Relaxed structures from a DFT study of SiH4 adsorbed on Mo(321) precovered with 3.6 N(CH3)2 per nm²

They can include metastable forms and reference structures, such as a clean host or a free molecule. Learned potentials proposed many of the starting structures, and made any amorphous part.

A slab (C8H28Mo66N4Si), relaxed in rev-vdW-DF2 with the first 30 atoms held:
107
Lattice="9.9571 0 0 -1.9914 11.1768 0 0 0 27.5" pbc="T T F"
Mo 0 0 6
Mo 7.966 1.863 6
Mo 5.974 3.726 6
Mo 3.983 5.588 6
Mo 1.991 7.451 6
Mo 0 9.314 6
Mo 2.987 0.532 6.841
Mo 0.996 2.395 6.841
Mo 8.961 4.258 6.841
Mo 6.97 6.121 6.841
Mo 4.978 7.983 6.841
Mo 2.987 9.846 6.841
Mo 5.974 1.065 7.683
Mo 3.983 2.927 7.683
Mo 1.991 4.79 7.683
Mo 0 6.653 7.683
Mo 7.966 8.516 7.683
Mo 5.974 10.379 7.683
Mo 8.961 1.597 8.525
Mo 6.97 3.46 8.525
Mo 4.978 5.322 8.525
Mo 2.987 7.185 8.525
Mo 0.996 9.048 8.525
Mo -0.996 10.911 8.525
Mo 3.983 0.266 9.366
Mo 1.991 2.129 9.366
Mo 0 3.992 9.366
Mo 7.966 5.854 9.366
Mo 5.974 7.717 9.366
Mo 3.983 9.58 9.366
Mo 6.971 0.814 10.238
Mo 5.007 2.66 10.215
Mo 3.006 4.521 10.226
Mo 1.01 6.38 10.218
Mo -0.979 8.267 10.207
Mo 6.983 10.128 10.221
Mo 0.018 1.324 11.027
Mo 4.014 6.893 11.039
Mo 7.996 3.195 11.088
Mo 6.018 5.028 11.063
Mo 2.021 8.769 11.07
Mo 0.024 10.632 11.057
Mo 6.972 7.453 11.813
Mo 4.992 0.03 11.887
Mo 3.029 1.846 11.851
Mo 1.004 3.739 11.919
Mo -0.985 5.632 11.877
Mo 4.985 9.311 11.89
Mo 3.947 4.181 12.734
Mo 7.931 9.79 12.735
Mo 7.954 0.489 12.761
Mo 1.974 6.087 12.801
Mo -0.009 7.932 12.769
Mo 6.056 2.426 12.888
Mo 9.017 3.037 13.449
Mo 4.977 6.699 13.427
Mo 2.978 8.524 13.444
Mo 0.982 1.113 13.475
Mo 7 4.89 13.549
Mo 0.993 10.345 13.526
Mo 3.978 1.534 14.35
Mo 1.994 3.407 14.312
Mo 7.995 7.178 14.307
Mo 5.939 8.938 14.278
Mo 3.983 10.849 14.338
Mo 0.058 5.347 14.492
N 6.438 3.362 14.974
H 0.541 0.562 15.209
H 8.242 2.165 15.239
H 0.441 10.017 15.275
H 4.671 4.452 15.41
Si 2.16 0.468 15.649
H 5.056 0.694 15.643
C 7.392 2.625 15.805
C 5.319 3.692 15.864
N 1.359 4.455 16.044
H 2.79 6.022 15.966
H 0.701 7.968 16.05
N 5.052 9.848 15.998
H 4.695 2.783 16.127
N -0.906 6.58 16.061
H 6.698 11.171 16.209
H 6.894 1.744 16.253
H 3.439 8.492 16.279
H 0.073 2.868 16.631
H 7.796 3.251 16.62
H 7.5 5.249 16.61
C 2.338 5.338 16.7
C -0.119 7.646 16.705
H 5.678 4.067 16.845
C 6.013 10.582 16.835
H -0.748 8.531 16.924
C 4.173 9.056 16.875
H 1.817 0.176 17.09
C 0.771 3.586 17.078
C 8.126 6.027 17.061
H 3.138 4.737 17.176
H 6.617 9.873 17.435
H 7.486 0.082 17.543
H 1.86 5.931 17.5
H 7.455 6.818 17.453
H 4.764 8.331 17.47
H 1.567 3.018 17.596
H 3.624 9.715 17.575
H 0.293 7.289 17.668
H 0.236 4.181 17.841
H 8.675 5.603 17.923

A slab (C8H28Mo66N4Si), relaxed in rev-vdW-DF2 with the first 30 atoms held:
107
Lattice="9.9571 0 0 -1.9914 11.1768 0 0 0 27.5" pbc="T T F"
Mo 0 0 6
Mo 7.966 1.863 6
Mo 5.974 3.726 6
Mo 3.983 5.588 6
Mo 1.991 7.451 6
Mo 0 9.314 6
Mo 2.987 0.532 6.841
Mo 0.996 2.395 6.841
Mo 8.961 4.258 6.841
Mo 6.97 6.121 6.841
Mo 4.978 7.983 6.841
Mo 2.987 9.846 6.841
Mo 5.974 1.065 7.683
Mo 3.983 2.927 7.683
Mo 1.991 4.79 7.683
Mo 0 6.653 7.683
Mo 7.966 8.516 7.683
Mo 5.974 10.379 7.683
Mo 8.961 1.597 8.525
Mo 6.97 3.46 8.525
Mo 4.978 5.322 8.525
Mo 2.987 7.185 8.525
Mo 0.996 9.048 8.525
Mo -0.996 10.911 8.525
Mo 3.983 0.266 9.366
Mo 1.991 2.129 9.366
Mo 0 3.992 9.366
Mo 7.966 5.854 9.366
Mo 5.974 7.717 9.366
Mo 3.983 9.58 9.366
Mo 6.973 0.837 10.229
Mo 5.013 2.665 10.21
Mo 3.01 4.533 10.22
Mo 1.005 6.381 10.219
Mo -0.99 8.253 10.221
Mo 6.975 10.12 10.21
Mo 4.011 6.907 11.045
Mo 0.015 10.617 11.023
Mo 0.042 1.304 11.061
Mo 8.009 3.183 11.084
Mo 6.027 5.028 11.064
Mo 2.015 8.758 11.063
Mo 4.96 9.345 11.817
Mo 4.979 0.032 11.913
Mo 3.016 1.842 11.862
Mo 1.004 3.721 11.896
Mo -0.996 5.614 11.912
Mo 6.961 7.477 11.86
Mo 8.005 0.49 12.748
Mo 3.992 4.208 12.707
Mo 1.965 6.063 12.798
Mo -0.058 7.923 12.788
Mo 7.932 9.794 12.769
Mo 6.024 2.395 12.927
Mo 4.979 6.714 13.418
Mo 1.011 1.069 13.472
Mo 9.021 2.987 13.451
Mo 7.031 4.913 13.491
Mo 2.984 8.482 13.457
Mo 0.958 10.396 13.508
H 1.118 8.621 14.203
Mo 2.028 3.384 14.274
Mo 5.934 9.02 14.283
Mo 3.961 10.779 14.257
Mo 3.934 1.722 14.407
Mo 0.064 5.287 14.473
Mo 7.95 7.18 14.487
N 5.763 2.599 15.174
H 4.743 4.443 15.445
H 7.055 0.888 15.565
H 6.528 4.529 15.73
C 5.602 3.892 15.847
Si 1.803 10.754 15.809
C 6.705 1.852 16.009
H -0.121 8.498 15.963
H 7.653 2.421 16.12
N 1.286 4.227 16.058
N -0.744 6.456 16.078
N 6.823 8.316 16.064
H 3.413 10.401 16.053
H 3.814 1.183 16.227
H 2.702 5.801 16.205
H 8.121 9.999 16.184
H -0.016 2.58 16.409
H 5.497 6.7 16.458
H 1.118 7.404 16.578
C 0.035 7.606 16.588
C 2.241 5.03 16.84
C 7.386 9.464 16.802
C 0.753 3.164 16.936
H 5.472 3.76 16.942
H 8.258 4.732 16.862
C 5.844 7.631 16.93
H 6.28 1.651 17.012
H 4.962 8.272 17.119
H 6.586 10.175 17.09
H 1.564 2.471 17.233
C 8.68 5.685 17.207
H 1.398 10.251 17.17
H 3.04 4.383 17.251
H -0.268 7.849 17.62
H 1.743 5.52 17.698
H 7.893 6.244 17.739
H 7.876 9.127 17.735
H 0.317 3.582 17.861
H -0.479 5.468 17.935
H 6.289 7.388 17.915

A slab (C8H28Mo66N4Si), relaxed in rev-vdW-DF2 with the first 30 atoms held:
107
Lattice="9.9571 0 0 -1.9914 11.1768 0 0 0 27.5" pbc="T T F"
Mo 0 0 6
Mo 7.966 1.863 6
Mo 5.974 3.726 6
Mo 3.983 5.588 6
Mo 1.991 7.451 6
Mo 0 9.314 6
Mo 2.987 0.532 6.841
Mo 0.996 2.395 6.841
Mo 8.961 4.258 6.841
Mo 6.97 6.121 6.841
Mo 4.978 7.983 6.841
Mo 2.987 9.846 6.841
Mo 5.974 1.065 7.683
Mo 3.983 2.927 7.683
Mo 1.991 4.79 7.683
Mo 0 6.653 7.683
Mo 7.966 8.516 7.683
Mo 5.974 10.379 7.683
Mo 8.961 1.597 8.525
Mo 6.97 3.46 8.525
Mo 4.978 5.322 8.525
Mo 2.987 7.185 8.525
Mo 0.996 9.048 8.525
Mo -0.996 10.911 8.525
Mo 3.983 0.266 9.366
Mo 1.991 2.129 9.366
Mo 0 3.992 9.366
Mo 7.966 5.854 9.366
Mo 5.974 7.717 9.366
Mo 3.983 9.58 9.366
Mo 6.984 0.814 10.218
Mo 4.991 2.666 10.225
Mo 3.01 4.535 10.213
Mo 1.01 6.403 10.221
Mo -0.981 8.254 10.224
Mo 6.993 10.122 10.21
Mo 0.035 1.306 11.057
Mo 7.997 3.171 11.06
Mo 6.015 5.036 11.077
Mo 4.017 6.894 11.062
Mo 2.024 8.761 11.066
Mo 0.044 10.622 11.075
Mo 0.996 3.741 11.814
Mo 4.979 9.327 11.814
Mo 4.988 0.019 11.915
Mo 2.985 1.891 11.885
Mo -0.986 5.608 11.913
Mo 6.969 7.48 11.887
Mo 7.958 0.475 12.763
Mo 5.95 2.366 12.803
Mo 3.974 4.205 12.785
Mo 1.985 6.065 12.769
Mo -0.024 7.95 12.812
Mo 7.962 9.797 12.775
Mo 1.017 1.123 13.447
Mo 8.962 2.971 13.436
Mo 2.992 8.56 13.447
Mo 6.953 4.857 13.458
Mo 5.001 6.717 13.457
Mo 0.988 10.451 13.468
Mo 1.999 3.435 14.305
Mo -0.009 5.227 14.27
Mo 5.995 9.032 14.308
Mo 3.996 10.83 14.27
Mo 3.99 1.585 14.475
Mo 7.978 7.184 14.464
H -1.363 9.953 15.889
N 5.269 0.637 16.008
H 6.685 2.217 15.999
N -0.838 6.108 16.015
N 7.106 8.445 16.033
N 3.009 2.754 16.055
H 4.458 4.307 16.054
H 0.612 7.649 16.188
H 7.646 4.612 16.348
H 1.876 10.299 16.521
H 1.666 1.192 16.567
C 7.883 9.551 16.627
C 6.254 1.488 16.7
C 3.72 3.855 16.733
H 5.728 6.966 16.689
C 0.115 6.893 16.813
C 8.425 5.159 16.902
C 2.13 2.078 17.024
H 7.216 10.374 16.951
C 2.666 10.905 16.99
H 7.079 0.87 17.107
H 3.013 4.646 17.053
C 6.268 7.841 17.08
H 0.893 6.228 17.237
H 9.138 4.417 17.314
H 1.323 2.755 17.367
H 3.431 10.216 17.402
H 5.785 2.024 17.546
H 5.524 8.569 17.455
H -1.517 9.2 17.517
H 4.235 3.484 17.639
H -0.395 7.393 17.658
H 3.196 7.39 17.654
H 4.226 0.29 17.839
H 7.957 5.683 17.755
H 2.702 1.764 17.917
H 6.886 7.528 17.945
Si 2.829 7.637 19.076
H 1.675 8.578 19.14
H 2.453 6.35 19.728
H 3.99 8.234 19.798

A slab (C8H28Mo66N4Si), relaxed in rev-vdW-DF2 with the first 30 atoms held:
107
Lattice="9.9571 0 0 -1.9914 11.1768 0 0 0 30" pbc="T T F"
Mo 0 0 6
Mo 7.966 1.863 6
Mo 5.974 3.726 6
Mo 3.983 5.588 6
Mo 1.991 7.451 6
Mo 0 9.314 6
Mo 2.987 0.532 6.841
Mo 0.996 2.395 6.841
Mo 8.961 4.258 6.841
Mo 6.97 6.121 6.841
Mo 4.978 7.983 6.841
Mo 2.987 9.846 6.841
Mo 5.974 1.065 7.683
Mo 3.983 2.927 7.683
Mo 1.991 4.79 7.683
Mo 0 6.653 7.683
Mo 7.966 8.516 7.683
Mo 5.974 10.379 7.683
Mo 8.961 1.597 8.525
Mo 6.97 3.46 8.525
Mo 4.978 5.322 8.525
Mo 2.987 7.185 8.525
Mo 0.996 9.048 8.525
Mo -0.996 10.911 8.525
Mo 3.983 0.266 9.366
Mo 1.991 2.129 9.366
Mo 0 3.992 9.366
Mo 7.966 5.854 9.366
Mo 5.974 7.717 9.366
Mo 3.983 9.58 9.366
Mo 6.984 0.815 10.221
Mo 4.993 2.667 10.226
Mo 3.01 4.535 10.213
Mo 1.01 6.403 10.221
Mo -0.981 8.255 10.226
Mo 6.993 10.123 10.212
Mo 0.034 1.306 11.061
Mo 7.998 3.172 11.064
Mo 6.017 5.035 11.078
Mo 4.017 6.894 11.061
Mo 2.024 8.761 11.065
Mo 0.043 10.624 11.078
Mo 0.997 3.74 11.814
Mo 4.979 9.328 11.814
Mo 4.988 0.02 11.915
Mo 2.987 1.891 11.887
Mo -0.986 5.609 11.915
Mo 6.97 7.48 11.887
Mo 7.959 0.476 12.767
Mo 5.95 2.365 12.809
Mo 3.977 4.205 12.784
Mo 1.985 6.064 12.768
Mo -0.024 7.953 12.809
Mo 7.96 9.794 12.782
Mo 8.964 2.973 13.442
Mo 2.99 8.562 13.443
Mo 1.017 1.127 13.453
Mo 6.958 4.861 13.466
Mo 5.001 6.716 13.454
Mo 0.984 10.449 13.467
Mo 2.002 3.436 14.307
Mo 0.005 5.238 14.271
Mo 5.987 9.025 14.307
Mo 3.988 10.826 14.271
Mo 3.992 1.588 14.476
Mo 7.977 7.179 14.475
N 5.231 0.594 16.018
H 4.495 4.321 16.009
N -0.748 6.179 16.017
H -1.455 9.918 15.988
H 6.654 2.17 16.078
N 3.036 2.78 16.054
H 0.674 7.754 16.091
N 7.035 8.385 16.052
H 7.77 4.675 16.451
H 1.806 10.266 16.467
H 1.687 1.236 16.61
H 5.685 6.849 16.627
C 6.207 1.422 16.749
C 3.768 3.882 16.708
C 7.775 9.49 16.693
C 0.222 7.005 16.757
C 2.169 2.123 17.047
H 3.073 4.682 17.034
C 8.558 5.251 16.959
H 7.085 10.296 17.013
C 2.598 10.845 16.966
C 6.171 7.739 17.054
H 7.023 0.79 17.155
H 1.034 6.374 17.17
H 1.375 2.812 17.397
H -0.661 4.535 17.372
H 5.38 8.432 17.403
H 3.339 10.13 17.376
H 5.725 1.935 17.602
H 4.299 3.516 17.607
H -0.266 7.518 17.607
H 8.307 9.129 17.594
H 4.148 0.216 17.819
H 8.111 5.798 17.809
H 2.755 1.814 17.933
H 6.76 7.436 17.94
H 1.81 8.561 19.423
H 0.604 10.357 20.533
Si 1.462 9.157 20.745
H 2.709 9.557 21.454
H 0.723 8.155 21.561
